Relaxed structures from a DFT study of interstitial H near the interface of pseudomorphic In0.5Ga0.5P on GaAs(001)

They can include metastable forms and reference structures, such as a clean host or a free molecule. Learned potentials proposed many of the starting structures, and made any amorphous part.

A periodic cell (As48Ga76HIn20P48, charge +1), relaxed in r2SCAN:
193
Lattice="11.3359 0 0 0 11.3359 0 0 0 33.8213" pbc="T T T"
Ga 2.829 2.844 0.642
Ga 8.498 2.842 0.639
Ga 2.83 8.511 0.639
Ga 8.498 8.51 0.64
Ga 5.664 0.008 0.674
Ga 11.332 0.008 0.673
Ga 5.664 5.676 0.673
Ga 11.332 5.676 0.673
As 1.403 1.445 2.067
As 7.072 1.444 2.067
As 4.26 4.236 2.068
As 9.928 4.234 2.067
As 1.404 7.113 2.067
As 7.071 7.112 2.067
As 4.26 9.902 2.067
As 9.928 9.902 2.067
Ga 2.832 0.004 3.459
Ga 8.5 0.004 3.459
Ga 5.666 2.838 3.502
Ga 11.333 2.838 3.502
Ga 2.832 5.672 3.46
Ga 8.5 5.671 3.459
Ga 5.665 8.505 3.501
Ga 11.334 8.506 3.502
As 4.246 1.41 4.893
As 9.914 1.41 4.892
As 1.422 4.26 4.892
As 7.09 4.26 4.893
As 4.246 7.078 4.892
As 9.914 7.078 4.893
As 1.422 9.928 4.892
As 7.09 9.928 4.892
Ga -0.001 -0.001 6.308
Ga 5.668 -0.001 6.308
Ga 2.833 2.833 6.305
Ga 8.502 2.833 6.304
Ga 0 5.667 6.308
Ga 5.667 5.667 6.308
Ga 2.833 8.501 6.304
Ga 8.502 8.501 6.304
As 1.418 1.415 7.72
As 7.087 1.415 7.719
As 4.253 4.246 7.72
As 9.921 4.245 7.72
As 1.418 7.083 7.72
As 7.086 7.083 7.72
As 4.254 9.913 7.719
As 9.921 9.914 7.72
Ga 0.001 2.829 9.132
Ga 5.67 2.829 9.13
Ga 2.835 5.663 9.133
Ga 8.504 5.662 9.131
Ga 0.002 8.497 9.131
Ga 5.669 8.496 9.132
Ga 2.836 11.329 9.13
Ga 8.503 11.331 9.133
As 4.257 1.408 10.543
As 9.923 1.411 10.549
As 1.42 4.241 10.548
As 7.088 4.241 10.547
As 4.255 7.079 10.549
As 9.923 7.078 10.546
As 1.42 9.909 10.547
As 7.087 9.909 10.548
Ga 2.84 2.819 11.954
Ga 8.506 2.826 11.961
Ga 0.002 5.659 11.955
Ga 5.672 5.658 11.955
Ga 2.837 8.492 11.961
Ga 8.506 8.491 11.957
Ga 0.004 11.326 11.955
Ga 5.671 11.327 11.955
As 1.43 1.396 13.373
As 7.095 1.397 13.376
As 4.254 4.239 13.369
As 9.919 4.25 13.377
As 1.426 7.063 13.376
As 7.098 7.064 13.374
As 4.251 9.917 13.376
As 9.92 9.913 13.372
Ga 0.01 2.822 14.758
Ga 5.676 2.822 14.765
Ga 2.837 5.641 14.794
Ga 8.508 5.657 14.812
Ga 0.002 8.487 14.763
Ga 5.675 8.488 14.758
Ga 2.837 11.322 14.809
Ga 8.508 11.321 14.801
As 4.267 1.429 16.204
As 9.944 1.424 16.19
As 1.409 4.214 16.206
As 7.083 4.213 16.209
As 4.272 7.072 16.178
As 9.939 7.093 16.21
As 1.408 9.878 16.202
As 7.085 9.878 16.197
Ga 2.837 2.821 17.631
Ga 8.529 2.818 17.621
Ga 0.005 5.65 17.606
Ga 5.675 5.658 17.595
Ga 2.835 8.446 17.594
Ga 8.509 8.488 17.634
Ga 5.678 11.32 17.579
Ga 11.334 11.32 17.592
P 1.475 1.315 18.928
P 7.166 1.313 18.908
P 4.186 4.339 18.935
P 9.879 4.316 18.945
P 1.475 6.984 18.939
P 7.151 6.981 18.933
P 4.214 9.927 18.865
P 9.868 9.994 18.933
Ga 2.81 11.204 20.25
In 5.738 2.879 20.276
In 0.001 8.493 20.345
In 5.684 8.486 20.34
In -0.001 2.799 20.361
Ga 2.858 5.692 20.381
Ga 8.511 5.655 20.369
Ga 8.509 11.325 20.364
P 4.323 1.174 21.523
P 9.769 1.433 21.788
P 7.213 4.243 21.796
P 1.528 4.263 21.79
P 4.12 7.121 21.792
P 9.785 7.099 21.777
P 1.543 9.902 21.781
P 7.243 9.876 21.776
H 3.401 1.904 22.323
In 11.325 0.011 23.174
Ga 8.496 2.841 23.228
In 5.679 5.707 23.183
In 11.303 5.707 23.219
Ga 2.825 8.514 23.229
Ga 8.519 8.499 23.225
In 5.732 11.262 23.24
Ga 2.534 3.198 23.594
P 7.193 1.434 24.637
P 9.788 4.261 24.639
P 1.526 7.106 24.644
P 7.201 7.105 24.639
P 4.115 9.934 24.645
P 9.806 9.937 24.63
P 1.495 1.424 24.673
P 4.173 4.351 24.726
Ga 2.847 0.018 26.093
Ga 8.497 0.01 26.056
In 5.673 2.826 26.108
In 11.286 2.863 26.123
Ga 2.815 5.748 26.127
Ga 8.492 5.685 26.062
In 5.663 8.52 26.077
In 11.326 8.524 26.079
P 4.128 1.421 27.505
P 9.778 1.406 27.501
P 1.524 4.286 27.493
P 7.198 4.282 27.487
P 4.139 7.119 27.518
P 9.796 7.087 27.48
P 7.199 9.947 27.479
P 1.526 9.951 27.486
In 5.671 0.007 28.948
Ga 2.822 2.856 28.9
Ga 8.489 2.851 28.899
In 11.323 5.69 28.949
Ga 2.825 8.536 28.907
Ga 8.497 8.514 28.884
In 11.33 0.012 28.95
In 5.665 5.681 28.951
P 1.541 1.459 30.327
P 7.209 1.457 30.33
P 4.114 4.239 30.328
P 9.781 4.237 30.327
P 1.542 7.13 30.327
P 7.214 7.127 30.325
P 4.117 9.914 30.335
P 9.78 9.901 30.324
Ga 2.829 0.018 31.731
Ga 8.498 0.01 31.726
Ga 2.827 5.683 31.726
Ga 8.496 5.681 31.727
In 5.66 2.845 31.777
In 11.328 2.847 31.776
In 5.664 8.512 31.775
In 11.328 8.514 31.776
P 4.185 1.338 33.169
P 9.853 1.335 33.165
P 1.475 4.353 33.164
P 7.142 4.352 33.165
P 4.186 7.004 33.165
P 9.853 7.003 33.166
P 1.474 10.02 33.165
P 7.144 10.019 33.165

A periodic cell (As48Ga76HIn20P48, charge +1), relaxed in r2SCAN:
193
Lattice="11.3359 0 0 0 11.3359 0 0 0 33.8213" pbc="T T T"
Ga 2.837 2.844 0.639
Ga 8.504 2.842 0.637
Ga 2.836 8.51 0.636
Ga 8.504 8.51 0.638
Ga 0.002 0.008 0.671
Ga 5.671 0.008 0.672
Ga 0.003 5.676 0.671
Ga 5.67 5.676 0.671
As 1.408 1.445 2.066
As 7.077 1.446 2.067
As 4.265 4.237 2.068
As 9.933 4.235 2.066
As 1.409 7.113 2.067
As 7.076 7.113 2.067
As 4.265 9.903 2.066
As 9.933 9.904 2.067
Ga 2.834 0.004 3.457
Ga 8.503 0.004 3.458
Ga 0 2.838 3.5
Ga 5.669 2.838 3.5
Ga 2.835 5.673 3.458
Ga 8.502 5.672 3.457
Ga 0.001 8.506 3.499
Ga 5.668 8.506 3.499
As 4.247 1.411 4.892
As 9.915 1.411 4.892
As 1.423 4.261 4.892
As 7.091 4.261 4.892
As 4.247 7.08 4.892
As 9.915 7.079 4.892
As 1.423 9.929 4.892
As 7.091 9.929 4.892
Ga 5.667 0 6.306
Ga 11.335 0 6.306
Ga 2.833 2.834 6.303
Ga 8.501 2.834 6.303
Ga -0.001 5.668 6.306
Ga 5.667 5.668 6.306
Ga 2.833 8.502 6.302
Ga 8.501 8.502 6.302
As 1.416 1.416 7.719
As 7.084 1.417 7.72
As 4.251 4.248 7.72
As 9.919 4.248 7.72
As 1.416 7.085 7.72
As 7.084 7.085 7.72
As 4.251 9.915 7.719
As 9.919 9.916 7.72
Ga 5.666 2.831 9.13
Ga 11.334 2.829 9.13
Ga 2.831 5.663 9.131
Ga 8.499 5.664 9.13
Ga 5.665 8.498 9.13
Ga 11.333 8.498 9.13
Ga 2.83 11.33 9.129
Ga 8.499 11.332 9.131
As 4.249 1.412 10.544
As 9.918 1.413 10.548
As 1.414 4.243 10.548
As 7.083 4.244 10.548
As 4.25 7.081 10.548
As 9.917 7.081 10.547
As 1.413 9.91 10.549
As 7.081 9.911 10.548
Ga 2.83 2.822 11.955
Ga 8.5 2.828 11.959
Ga 5.665 5.662 11.955
Ga 11.33 5.659 11.954
Ga 2.828 8.491 11.959
Ga 8.497 8.493 11.958
Ga 5.662 11.329 11.952
Ga 11.33 11.327 11.955
As 1.416 1.399 13.375
As 7.084 1.401 13.372
As 4.245 4.245 13.37
As 9.91 4.252 13.379
As 1.417 7.064 13.376
As 7.088 7.068 13.378
As 4.241 9.918 13.374
As 9.909 9.916 13.376
Ga 5.673 2.831 14.761
Ga 11.332 2.824 14.762
Ga 2.825 5.642 14.796
Ga 8.498 5.659 14.813
Ga 5.664 8.494 14.759
Ga 11.324 8.483 14.761
Ga 2.824 11.321 14.801
Ga 8.489 11.322 14.799
As 4.259 1.429 16.189
As 9.909 1.435 16.191
As 1.397 4.214 16.21
As 7.073 4.219 16.213
As 4.266 7.073 16.182
As 9.926 7.095 16.214
As 1.394 9.879 16.199
As 7.069 9.883 16.206
Ga 5.673 0.012 17.578
Ga 2.85 2.826 17.616
Ga 8.504 2.829 17.644
Ga 5.669 5.66 17.605
Ga 11.328 5.651 17.61
Ga 2.814 8.434 17.588
Ga 8.492 8.487 17.64
Ga 11.287 11.31 17.566
P 1.429 1.333 18.896
P 7.136 1.321 18.939
P 4.182 4.334 18.934
P 1.464 6.983 18.943
P 7.141 6.987 18.945
P 4.226 9.925 18.872
P 9.847 9.995 18.94
P 9.869 4.321 18.953
Ga 2.549 10.986 20.051
In 5.734 2.906 20.313
In 11.295 8.464 20.347
In 11.331 2.828 20.392
Ga 2.828 5.66 20.387
Ga 8.515 5.67 20.386
In 5.677 8.471 20.382
Ga 8.496 11.332 20.382
H 3.375 0.942 21.308
P 9.772 1.43 21.793
P 1.551 4.237 21.807
P 7.238 4.261 21.809
P 4.12 7.083 21.793
P 9.781 7.095 21.809
P 1.514 9.872 21.805
P 7.214 9.903 21.789
P 4.34 1.691 22.053
In 11.33 0.037 23.213
Ga 8.511 2.845 23.243
In 0.002 5.676 23.221
In 5.686 5.689 23.224
Ga 2.854 8.478 23.235
Ga 8.51 8.516 23.241
In 5.738 11.293 23.295
Ga 2.823 2.966 23.364
P 1.542 1.437 24.646
P 9.807 4.259 24.647
P 1.533 7.1 24.646
P 7.213 7.108 24.648
P 4.122 9.917 24.643
P 9.814 9.937 24.639
P 7.231 1.44 24.675
P 4.162 4.333 24.719
Ga 2.836 0.015 26.073
Ga 8.528 0.017 26.084
In 0.003 2.849 26.091
In 5.681 2.849 26.107
Ga 2.836 5.724 26.111
Ga 8.51 5.682 26.068
In 0.003 8.52 26.082
In 5.674 8.514 26.089
P 4.138 1.415 27.488
P 9.817 1.42 27.502
P 1.538 4.283 27.491
P 7.215 4.284 27.495
P 4.143 7.109 27.515
P 9.809 7.086 27.485
P 1.537 9.947 27.488
P 7.211 9.948 27.484
In 5.676 0.012 28.944
Ga 2.837 2.849 28.89
Ga 8.51 2.85 28.896
In 0.002 5.683 28.946
Ga 2.837 8.531 28.904
Ga 8.507 8.514 28.887
In 0.011 0.012 28.952
In 5.676 5.682 28.951
P 1.557 1.459 30.329
P 7.222 1.458 30.325
P 4.125 4.236 30.325
P 9.794 4.238 30.33
P 1.552 7.127 30.326
P 7.224 7.127 30.328
P 4.127 9.913 30.333
P 9.792 9.902 30.324
Ga 2.84 0.016 31.729
Ga 8.506 0.01 31.722
Ga 2.837 5.68 31.722
Ga 8.506 5.68 31.726
In 0.004 2.845 31.774
In 5.671 2.844 31.772
In 0.002 8.512 31.773
In 5.672 8.513 31.773
P 4.194 1.339 33.169
P 9.861 1.335 33.164
P 1.483 4.352 33.165
P 7.15 4.352 33.164
P 4.193 7.003 33.164
P 9.861 7.004 33.167
P 1.482 10.02 33.164
P 7.151 10.02 33.165

A periodic cell (As48Ga76HIn20P48, net moment 1 μB), relaxed in r2SCAN:
193
Lattice="11.3359 0 0 0 11.3359 0 0 0 33.8213" pbc="T T T"
Ga 2.841 2.83 0.636
Ga 8.509 2.829 0.634
Ga 2.842 8.497 0.635
Ga 8.509 8.498 0.635
Ga 0.008 5.663 0.67
Ga 5.675 5.663 0.667
Ga 0.008 11.331 0.667
Ga 5.679 11.329 0.672
As 1.41 1.436 2.067
As 7.08 1.436 2.068
As 4.266 4.227 2.067
As 9.934 4.226 2.067
As 1.411 7.104 2.067
As 7.078 7.104 2.066
As 4.267 9.894 2.068
As 9.935 9.895 2.067
Ga 0.002 2.831 3.501
Ga 5.671 2.831 3.5
Ga 2.837 5.666 3.458
Ga 8.504 5.665 3.458
Ga 0.003 8.499 3.5
Ga 5.67 8.499 3.501
Ga 2.837 11.333 3.458
Ga 8.506 11.334 3.459
As 4.245 1.409 4.894
As 9.913 1.409 4.894
As 1.421 4.259 4.894
As 7.089 4.259 4.894
As 4.245 7.077 4.894
As 9.913 7.077 4.894
As 1.421 9.927 4.894
As 7.089 9.927 4.894
Ga 5.665 0 6.311
Ga 11.333 0 6.309
Ga 2.831 2.834 6.306
Ga 8.499 2.834 6.307
Ga 5.665 5.668 6.31
Ga 11.333 5.668 6.311
Ga 2.831 8.502 6.307
Ga 8.499 8.502 6.306
As 1.409 1.421 7.721
As 7.079 1.421 7.724
As 4.245 4.253 7.722
As 9.914 4.252 7.723
As 1.411 7.089 7.723
As 7.078 7.089 7.722
As 4.246 9.92 7.723
As 9.914 9.92 7.722
Ga 2.824 0.003 9.136
Ga 8.495 0.002 9.138
Ga 5.66 2.838 9.136
Ga 11.328 2.835 9.138
Ga 2.827 5.67 9.139
Ga 8.494 5.67 9.137
Ga 5.661 8.504 9.137
Ga 11.328 8.505 9.137
As 4.237 1.427 10.547
As 9.909 7.092 10.55
As 9.909 1.423 10.554
As 1.405 4.253 10.552
As 7.073 4.255 10.552
As 4.242 7.091 10.553
As 1.405 9.923 10.552
As 7.074 9.921 10.552
Ga 5.65 0.008 11.955
Ga 11.323 0.004 11.968
Ga 2.821 2.839 11.971
Ga 8.488 2.839 11.968
Ga 5.656 5.673 11.968
Ga 11.323 5.672 11.962
Ga 2.821 8.508 11.968
Ga 8.49 8.505 11.969
As 1.407 1.416 13.385
As 7.065 1.416 13.373
As 4.231 4.266 13.384
As 9.897 4.268 13.378
As 1.405 7.083 13.377
As 7.077 7.083 13.385
As 4.231 9.941 13.376
As 9.898 9.931 13.383
Ga 2.818 0.006 14.821
Ga 8.47 0.004 14.806
Ga 5.652 2.841 14.777
Ga 11.314 2.842 14.773
Ga 2.816 5.679 14.817
Ga 8.488 5.672 14.823
Ga 5.653 8.52 14.767
Ga 11.321 8.504 14.775
As 4.248 1.446 16.214
As 9.886 1.449 16.188
As 1.382 4.24 16.205
As 7.053 4.237 16.214
As 4.243 7.133 16.194
As 9.914 7.114 16.215
As 1.386 9.902 16.207
As 7.056 9.902 16.216
Ga 5.651 0.007 17.618
Ga 11.281 0.004 17.571
Ga 2.812 2.847 17.634
Ga 8.478 2.836 17.649
Ga 5.65 5.703 17.589
Ga 11.318 5.676 17.616
Ga 2.818 8.512 17.645
Ga 8.484 8.505 17.654
P 1.398 1.344 18.877
P 9.841 4.339 18.937
P 4.173 4.38 18.899
P 1.458 7.013 18.938
P 7.122 7.006 18.947
P 4.18 10.013 18.948
P 9.85 10.006 18.938
P 7.126 1.326 18.958
In 5.669 2.906 20.296
Ga 2.721 11.333 20.291
Ga 8.508 0 20.392
In 11.317 2.842 20.353
Ga 2.821 5.683 20.372
Ga 8.486 5.663 20.382
In 5.655 8.51 20.373
In 11.324 8.506 20.363
P 3.804 1.707 21.506
P 9.795 1.427 21.795
P 7.211 4.223 21.801
P 1.507 4.273 21.773
P 4.119 7.093 21.791
P 9.799 7.074 21.783
P 7.296 9.826 21.783
P 1.547 9.905 21.789
H 4.752 0.809 22.267
Ga 8.521 2.826 23.233
Ga 2.754 2.904 23.236
In 5.672 5.667 23.205
In 11.333 5.682 23.207
Ga 2.847 8.499 23.224
Ga 8.551 8.455 23.233
In 0.004 11.33 23.209
In 5.925 11.131 23.405
P 1.544 1.409 24.638
P 4.142 4.24 24.633
P 9.817 4.245 24.642
P 1.551 7.082 24.64
P 7.217 7.069 24.642
P 9.82 9.905 24.645
P 7.29 1.422 24.716
P 4.145 9.876 24.677
In 0.012 2.824 26.075
In 5.675 2.821 26.071
Ga 2.849 5.662 26.057
Ga 8.514 5.652 26.059
In 0.021 8.493 26.075
In 5.687 8.466 26.1
Ga 2.856 11.332 26.061
Ga 8.567 11.326 26.106
P 4.148 1.397 27.488
P 9.85 1.4 27.525
P 7.214 4.248 27.484
P 1.549 4.256 27.48
P 4.147 7.044 27.503
P 9.815 7.064 27.48
P 1.555 9.924 27.483
P 7.223 9.919 27.489
Ga 2.847 2.83 28.882
Ga 8.518 2.826 28.888
In 5.687 5.646 28.945
In 0.013 5.66 28.929
Ga 2.85 8.492 28.881
Ga 8.519 8.49 28.885
In 5.686 11.325 28.933
In 0.039 11.322 28.957
P 1.575 1.44 30.337
P 7.228 1.436 30.325
P 4.131 4.213 30.331
P 9.8 4.222 30.325
P 1.559 7.104 30.322
P 7.231 7.103 30.326
P 4.134 9.885 30.323
P 9.803 9.883 30.326
Ga 2.843 5.662 31.718
Ga 8.515 5.662 31.721
Ga 2.854 11.329 31.725
Ga 8.514 11.327 31.717
In 0.011 2.828 31.765
In 5.679 2.822 31.769
In 0.012 8.492 31.767
In 5.68 8.494 31.763
P 4.202 1.32 33.172
P 9.866 1.322 33.163
P 1.486 4.337 33.164
P 7.155 4.336 33.164
P 4.198 6.99 33.163
P 9.867 6.989 33.168
P 1.489 10.004 33.164
P 7.155 10.004 33.163

A periodic cell (As48Ga76HIn20P48, charge +1), relaxed in r2SCAN:
193
Lattice="11.3359 0 0 0 11.3359 0 0 0 33.8213" pbc="T T T"
Ga 2.82 2.836 0.635
Ga 8.487 2.837 0.636
Ga 2.819 8.504 0.636
Ga 8.488 8.503 0.635
Ga 5.651 0.004 0.671
Ga 11.321 0.002 0.669
Ga 5.654 5.67 0.669
Ga 11.321 5.67 0.669
As 1.393 1.44 2.063
As 7.06 1.44 2.064
As 4.249 4.23 2.063
As 9.917 4.23 2.063
As 1.392 7.108 2.063
As 7.061 7.108 2.063
As 4.247 9.899 2.064
As 9.917 9.898 2.063
Ga 2.821 0.001 3.458
Ga 8.49 0.001 3.457
Ga 5.655 2.836 3.5
Ga 11.324 2.835 3.498
Ga 2.822 5.669 3.457
Ga 8.49 5.669 3.457
Ga 5.656 8.504 3.498
Ga 11.323 8.503 3.499
As 4.235 1.409 4.891
As 9.903 1.409 4.89
As 1.411 4.259 4.89
As 7.079 4.259 4.891
As 4.235 7.077 4.89
As 9.903 7.077 4.891
As 1.411 9.927 4.891
As 7.079 9.927 4.89
Ga 5.658 0 6.307
Ga 11.326 0.001 6.307
Ga 2.824 2.834 6.303
Ga 8.492 2.834 6.303
Ga 5.658 5.669 6.307
Ga 11.326 5.668 6.307
Ga 2.824 8.502 6.303
Ga 8.492 8.502 6.303
As 1.408 1.418 7.72
As 7.076 1.418 7.719
As 4.243 4.249 7.719
As 9.911 4.249 7.72
As 1.408 7.086 7.719
As 7.076 7.086 7.72
As 4.243 9.917 7.719
As 9.911 9.917 7.719
Ga 2.827 -0.001 9.133
Ga 8.495 0 9.132
Ga 5.66 2.834 9.132
Ga 11.328 2.833 9.132
Ga 2.826 5.667 9.132
Ga 8.494 5.668 9.133
Ga 5.66 8.502 9.132
Ga 11.328 8.502 9.132
As 4.246 1.418 10.548
As 9.914 1.417 10.549
As 1.41 4.247 10.548
As 7.077 4.248 10.549
As 4.245 7.085 10.549
As 9.914 7.086 10.548
As 1.41 9.915 10.549
As 7.079 9.916 10.548
Ga 5.665 0 11.956
Ga 2.829 2.832 11.961
Ga 8.496 2.833 11.961
Ga 5.662 5.667 11.958
Ga 11.331 5.667 11.957
Ga 2.828 8.5 11.962
Ga 8.496 8.501 11.961
Ga 11.331 11.334 11.958
As 1.419 1.406 13.378
As 7.087 1.407 13.379
As 4.242 4.256 13.378
As 9.91 4.257 13.376
As 1.417 7.073 13.379
As 7.086 7.074 13.377
As 4.244 9.925 13.373
As 9.91 9.925 13.378
Ga 8.502 -0.001 14.811
Ga 5.665 2.833 14.766
Ga 11.333 2.833 14.764
Ga 2.829 5.663 14.81
Ga 8.499 5.666 14.808
Ga 5.664 8.502 14.762
Ga 11.33 8.498 14.766
Ga 2.835 11.333 14.805
As 4.261 1.437 16.205
As 9.934 1.438 16.206
As 1.4 4.224 16.208
As 7.072 4.225 16.205
As 4.261 7.105 16.201
As 9.928 7.102 16.207
As 1.408 9.891 16.198
As 7.071 9.893 16.203
Ga 0.015 0 17.589
Ga 5.67 -0.001 17.595
Ga 2.829 2.826 17.631
Ga 8.506 2.836 17.631
Ga 5.67 5.67 17.591
Ga 11.332 5.663 17.603
Ga 2.827 8.491 17.628
Ga 8.495 8.496 17.629
P 1.478 1.325 18.942
P 7.143 1.33 18.93
P 4.183 4.345 18.918
P 9.862 4.333 18.939
P 1.47 6.992 18.936
P 7.136 6.996 18.936
P 4.193 9.998 18.921
P 9.882 9.996 18.908
Ga 8.547 0.002 20.322
In 0 2.829 20.344
In 5.671 2.868 20.308
In 5.634 8.483 20.329
In 11.333 8.495 20.338
Ga 2.824 5.657 20.369
Ga 8.499 5.666 20.367
Ga 2.837 11.308 20.357
P 7.276 9.846 21.715
P 4.115 1.445 21.762
P 9.786 1.431 21.782
P 1.552 4.216 21.785
P 7.212 4.237 21.782
P 4.106 7.088 21.786
P 9.793 7.091 21.776
P 1.535 9.902 21.781
In 6.031 0.292 22.886
In 11.33 0.002 23.193
Ga 2.837 2.838 23.242
Ga 8.533 2.87 23.216
In 11.324 5.642 23.178
In 5.661 5.663 23.19
Ga 2.734 8.42 23.19
Ga 8.533 8.485 23.229
H 4.414 10.747 23.842
P 1.52 1.417 24.634
P 4.127 4.261 24.632
P 9.802 4.263 24.641
P 1.484 7.049 24.644
P 7.202 7.081 24.611
P 9.804 9.92 24.629
P 7.247 1.47 24.683
P 3.919 9.786 24.768
Ga 2.721 0.023 26.144
In 5.625 2.844 26.082
In 11.33 2.842 26.072
Ga 2.821 5.667 26.058
Ga 8.484 5.666 26.057
In 5.724 8.497 26.077
In 11.307 8.49 26.076
Ga 8.528 11.324 26.068
P 4.109 1.4 27.489
P 9.795 1.416 27.482
P 1.525 4.269 27.481
P 7.178 4.264 27.474
P 4.123 7.099 27.455
P 9.776 7.067 27.483
P 1.467 9.917 27.525
P 7.201 9.953 27.486
In 5.649 0.004 28.946
Ga 2.815 2.842 28.892
Ga 8.482 2.84 28.882
In 5.646 5.68 28.925
In 11.319 5.668 28.936
Ga 2.819 8.503 28.892
Ga 8.486 8.499 28.89
In 11.294 0.011 28.971
P 1.532 1.45 30.324
P 7.2 1.449 30.319
P 4.106 4.234 30.314
P 9.771 4.225 30.316
P 1.533 7.11 30.318
P 7.195 7.113 30.317
P 4.104 9.893 30.322
P 9.757 9.889 30.334
Ga 2.818 0.004 31.722
Ga 8.477 0.003 31.729
Ga 2.818 5.67 31.721
Ga 8.486 5.67 31.717
In 5.652 2.842 31.765
In 11.318 2.839 31.771
In 5.652 8.503 31.771
In 11.323 8.503 31.769
P 4.176 1.331 33.158
P 9.841 1.328 33.161
P 1.464 4.344 33.161
P 7.133 4.345 33.159
P 4.173 6.995 33.161
P 9.842 6.995 33.157
P 1.464 10.012 33.16
P 7.127 10.011 33.165

A periodic cell (As48Ga76HIn20P48, charge -1), relaxed in r2SCAN:
193
Lattice="11.3359 0 0 0 11.3359 0 0 0 33.8213" pbc="T T T"
Ga 2.841 2.825 0.624
Ga 8.509 2.829 0.625
Ga 2.845 8.496 0.627
Ga 8.509 8.494 0.623
Ga 0.006 5.661 0.658
Ga 5.676 5.66 0.656
Ga 0.009 11.329 0.658
Ga 5.676 11.326 0.659
As 1.413 1.432 2.064
As 7.08 1.432 2.062
As 4.268 4.223 2.061
As 9.936 4.224 2.064
As 1.413 7.1 2.062
As 7.08 7.1 2.063
As 4.27 9.891 2.066
As 9.936 9.891 2.061
Ga 0.005 2.828 3.494
Ga 5.673 2.828 3.493
Ga 2.839 5.662 3.451
Ga 8.507 5.662 3.453
Ga 0.005 8.496 3.493
Ga 5.674 8.495 3.495
Ga 2.84 11.33 3.454
Ga 8.508 11.33 3.451
As 4.25 1.405 4.893
As 9.918 1.404 4.892
As 1.426 4.254 4.892
As 7.093 4.254 4.892
As 4.25 7.072 4.892
As 9.918 7.072 4.892
As 1.425 9.922 4.892
As 7.094 9.922 4.892
Ga 2.837 2.829 6.305
Ga 8.505 2.829 6.305
Ga 0.003 5.663 6.308
Ga 5.671 5.663 6.308
Ga 2.837 8.497 6.305
Ga 8.505 8.497 6.305
Ga 0.003 11.331 6.308
Ga 5.671 11.331 6.308
As 1.417 1.415 7.723
As 7.086 1.415 7.724
As 4.253 4.246 7.724
As 9.921 4.246 7.723
As 1.418 7.082 7.724
As 7.086 7.083 7.723
As 4.253 9.914 7.724
As 9.921 9.914 7.724
Ga 0.001 2.83 9.14
Ga 5.668 2.83 9.139
Ga 2.835 5.664 9.141
Ga 8.502 5.664 9.14
Ga 0 8.498 9.139
Ga 5.669 8.498 9.14
Ga 2.834 11.332 9.139
Ga 8.502 11.332 9.141
As 4.25 1.417 10.554
As 9.919 1.416 10.555
As 1.415 4.247 10.556
As 7.083 4.247 10.554
As 4.251 7.084 10.556
As 9.919 7.084 10.555
As 1.414 9.915 10.553
As 7.083 9.914 10.556
Ga 2.833 2.831 11.976
Ga 8.499 2.831 11.975
Ga 5.666 5.665 11.972
Ga 11.334 5.666 11.971
Ga 2.831 8.5 11.974
Ga 8.501 8.499 11.976
Ga 5.666 11.335 11.97
Ga 11.334 11.332 11.972
As 1.419 1.406 13.386
As 7.085 1.408 13.386
As 4.243 4.258 13.388
As 9.91 4.258 13.384
As 1.418 7.077 13.386
As 7.087 7.074 13.387
As 4.241 9.927 13.383
As 9.911 9.925 13.388
Ga 5.664 2.832 14.788
Ga 11.331 2.832 14.782
Ga 2.83 5.669 14.828
Ga 8.499 5.665 14.83
Ga 5.661 8.502 14.78
Ga 11.332 8.5 14.788
Ga 2.831 11.333 14.829
Ga 8.495 11.334 14.828
As 4.258 1.436 16.217
As 9.922 1.44 16.212
As 1.398 4.229 16.209
As 7.069 4.228 16.219
As 4.258 7.111 16.213
As 9.925 7.105 16.218
As 1.402 9.896 16.218
As 7.062 9.896 16.213
Ga 11.328 0.002 17.617
Ga 2.826 2.836 17.649
Ga 5.666 5.676 17.619
Ga 11.331 5.663 17.622
Ga 5.661 11.333 17.628
Ga 8.497 2.831 17.66
Ga 2.83 8.501 17.66
Ga 8.486 8.499 17.651
P 1.462 1.339 18.932
P 7.132 1.332 18.947
P 4.189 4.342 18.925
P 9.857 4.334 18.946
P 1.468 6.996 18.938
P 4.188 10.003 18.95
P 9.846 10.004 18.924
P 7.133 7.002 18.952
In 11.313 8.501 20.345
Ga 2.817 0.008 20.386
In 5.652 2.846 20.36
In 11.332 2.833 20.372
Ga 2.833 5.662 20.378
Ga 8.497 5.663 20.398
In 5.658 8.504 20.383
Ga 8.499 11.33 20.383
P 1.507 9.905 21.748
P 4.112 1.448 21.767
P 9.774 1.431 21.785
P 1.543 4.246 21.783
P 7.21 4.231 21.794
P 4.132 7.065 21.789
P 9.791 7.091 21.79
P 7.243 9.88 21.793
In 5.738 0.043 23.158
Ga 2.83 2.837 23.217
Ga 8.507 2.835 23.233
In 0.002 5.665 23.211
In 5.696 5.672 23.236
Ga 2.792 8.455 23.168
In 11.326 11.33 23.193
Ga 8.503 8.463 23.253
H 2.948 11.12 23.491
P 3.844 10.224 24.334
P 1.511 1.432 24.605
P 4.133 4.247 24.635
P 9.802 4.251 24.639
P 1.551 7.063 24.644
P 9.805 9.911 24.636
P 7.232 1.41 24.656
P 7.193 7.099 24.681
In 5.498 8.662 25.87
In 0.002 2.836 26.049
Ga 8.501 5.674 26.042
Ga 2.796 0.057 26.107
In 5.667 2.825 26.059
Ga 2.857 5.665 26.084
In 0.021 8.504 26.057
Ga 8.504 11.302 26.085
P 7.185 9.869 27.448
P 4.154 1.41 27.512
P 9.816 1.398 27.479
P 1.541 4.248 27.486
P 7.21 4.253 27.473
P 4.173 7.087 27.462
P 9.818 7.071 27.472
P 1.546 9.916 27.502
Ga 2.848 2.838 28.891
Ga 8.508 2.822 28.865
In 0.011 5.665 28.916
In 5.671 5.674 28.901
Ga 2.859 8.466 28.868
Ga 8.506 8.505 28.854
In 0.004 11.325 28.931
In 5.705 11.299 28.906
P 1.558 1.434 30.322
P 7.226 1.429 30.317
P 4.137 4.226 30.328
P 9.794 4.219 30.312
P 1.558 7.099 30.324
P 7.23 7.101 30.309
P 4.13 9.884 30.312
P 9.795 9.883 30.328
In 0.006 2.829 31.748
In 5.678 2.821 31.747
Ga 2.844 5.66 31.711
Ga 8.508 5.662 31.701
In 5.68 8.492 31.741
Ga 2.847 11.324 31.705
Ga 8.513 11.328 31.709
In 0.012 8.496 31.752
P 4.199 1.318 33.16
P 9.866 1.322 33.16
P 1.485 4.333 33.16
P 7.154 4.332 33.156
P 4.201 6.991 33.16
P 9.865 6.988 33.157
P 1.49 10.001 33.162
P 7.153 10 33.158
